DFT results

Task: estimate the GGA-PBEsol result for ordered Ge0.5Sn0.5Si2N4 (#6).
Answer: average nearest-neighbor distance around Si (CN = 4) 1.769 Å and average nearest-neighbor distance around Sn (CN = 4) 1.967 Å

Task: estimate the GGA-PBEsol result for ordered Si1.5Ge1.5N4 (#5).
Answer: average nearest-neighbor distance around Si (CN = 4) 1.750 Å and average nearest-neighbor distance around Ge (CN = 4) 1.844 Å

Task: estimate the GGA-PBE result for ordered Si0.25Ge0.75 (#44).
Answer: average nearest-neighbor distance around Si (CN = 4) 2.435 Å

Q: What does GGA-PBE give for ordered Ge0.375Si0.625 (#8)?
A: The average nearest-neighbor distance around Si (CN = 4) is 2.397 Å.

Task: estimate the r²SCAN result for K3AuSi3Ge (#31).
Answer: average nearest-neighbor distance around Si (CN = 4) 2.483 Å

Q: What does GGA-PBEsol give for ordered BaSi0.25Ge0.75O3 (#1)?
A: The average nearest-neighbor distance around Si (CN = 4) is 1.646 Å.

Q: What does GGA-PBEsol give for Si2GeN4 (P21/m)?
A: The average nearest-neighbor distance around Si (CN = 4) is 1.744 Å and the average nearest-neighbor distance around Ge (CN = 4) is 1.830 Å.

Q: What does r²SCAN give for Si7C (Cm)?
A: The average nearest-neighbor distance around Si (CN = 4) is 2.286 Å and the average nearest-neighbor distance around C (CN = 4) is 2.026 Å.

Q: What does GGA-PBEsol give for ordered Ge0.375Sn0.5Si0.125 (#8)?
A: The average nearest-neighbor distance around Si (CN = 4) is 2.564 Å and the average nearest-neighbor distance around Sn (CN = 4) is 2.681 Å.

Task: estimate the GGA-PBE result for SiGeN2O (#4).
Answer: average nearest-neighbor distance around Si (CN = 4) 1.717 Å and average nearest-neighbor distance around Ge (CN = 4) 1.828 Å

Q: What does GGA-PBE give for ordered HfSi0.5Ge0.5O4 (#8)?
A: The average nearest-neighbor distance around Si (CN = 4) is 1.640 Å and the average nearest-neighbor distance around Ge (CN = 4) is 1.760 Å.

Q: What does r²SCAN give for Zn2SnSiN4 (Pc)?
A: The average nearest-neighbor distance around Si (CN = 4) is 1.753 Å.

Task: estimate the GGA-PBEsol result for SnSi2 (Cm).
Answer: average nearest-neighbor distance around Si (CN = 4) 2.475 Å

Task: estimate the GGA-PBEsol result for GeSi2O6 (#5).
Answer: average nearest-neighbor distance around Si (CN = 4) 1.628 Å

Task: estimate the GGA-PBEsol result for SnSiO4 (C2221) (remark: doubtful).
Answer: average nearest-neighbor distance around Si (CN = 4) 1.645 Å